Q: What does DD-PBE0 on HSE06 geometries give for a defect pair of a hydrogen interstitial defect and a vanadium atom occupying a silicon lattice site in 4H-SiC (P63mc, No. 186) (4H polytype, charge -1, spin 1/2, on the hexagonal site of Si, about Cs symmetry, nucleus: V with 1 H at 1.66 Å and 4 C at 1.97 to 2.07 Å, part of the defect and with the most spin) (remark: a mean over unlike nuclei or directions)?
A: The spin density integrated over the atom's Voronoi cell is 0.948 electrons.

Task: estimate the PBEsol at r2SCAN's lattice result for Al on Y's site next to Zr on Y's site in cubic Y2O3 (Ia-3) (charge +1, C1 symmetry) (remark: the structure may be metastable in r2SCAN).
Answer: mean Al–O distance (defect Al to 3 O neighbours) 1.846 angstrom

Task: estimate the r²SCAN result for polar orthorhombic (Pca21) ZrO2 ((011) film at -1% biaxial strain, uniform polarization reversal through the tetragonal structure) (remark: not checked against measurements).
Answer: ΔEsw (switching barrier) 39.3 meV per formula unit and half of the polarisation reversal 2P_s along the c-axis 54.2 μC cm⁻²

Q: What does DD-r2SCAN give for a vanadium atom occupying an aluminum lattice site in AlN (in its lowest form at each charge) (remark: not checked against measurements)?
A: The relaxation volume (charge state +2, electron reservoir at the VBM) is 1.1 Å³, the relaxation volume ΔV_rel of the +2 charge state, Fermi energy at the conduction band edge is 15.1 Å³, the strain derivative of the defect formation energy, dE_f/dε, for biaxial tension in the (001) plane, q = +2, EF at the VBM is 158 meV/% and the formation energy change per unit tensile strain under [100] uniaxial stress, q = +2, EF at the valence band maximum is 56 meV/%.